First-principles data

## orthorhombic ZnTi₃O(130) surface (Cmcm), slab: large
DFT (r2SCAN) results
adsorption energy of Cl by r2SCAN: -2.86 eV

## orthorhombic W₂Si (Fddd)
DFT (r2SCAN) results
remark: −2.18 eV on another face
adsorption energy of Cl by r2SCAN: -1.97 eV